DFT results

a single Al adatom on bare InAs(110)
functional: r2SCAN+rVV10
remark: a lower site may have been missed
adatom–As bond length (shortest) at the lowest-barrier diffusion transition state: 2.62 angstrom
height above the topmost atom of the clean surface at the saddle point of the lowest-barrier hop: 1.15 angstrom
Bader charge at the transition state of the lowest-barrier hop: 0.61 e
absolute Hirshfeld spin moment of the adatom at the saddle point of the easiest hop: 0.46 Bohr magnetons